{"compound": "K2MgB4N4H20", "space_group": "I41/a", "method": "r2SCAN", "volumetric mass density [g/cc]": 1.21, "energy relative to competing phases [meV atom⁻¹]": 34, "cohesive energy [eV/atom]": 3.49}
{"compound": "InSe", "space_group": "Pnnm", "method": "r2SCAN", "volumetric mass density [g/cc]": 5.81, "energy relative to competing phases [meV atom⁻¹]": 36, "cohesive energy [eV/atom]": 3.11, "lab value": "InSe (phase not stated): density = 5560 kg/m³"}